When the (110) surface of strontium palladium iridium oxide (Sr3PdIrO6) (space group C2/c) (SrO termination above O, from the bulk band edges) is calculated with r²SCAN, the electron affinity (EA) is 3.2 eV.